Simulation summary

We ran PBEsol on Zr₃Zn (P4/mmm) and found that its magnetization M is 0.00 μ_B/atom.

We ran r²SCAN on ScRh₃Ga₂ (Cmmm) and found that its magnetization M is 0.00 μ_B/atom.